formula & symmetry & method & remark & maximum zone-center phonon frequency (no LO-TO splitting) [cm⁻¹] \\
\hline
ordered In0.25Ga0.75P0.75Sb0.25 & R3m, No. 160 & r²SCAN & without LO-TO splitting & 356 \\
TiNbMn4 & F-43m & r²SCAN & doubtful; without LO-TO splitting & 384 \\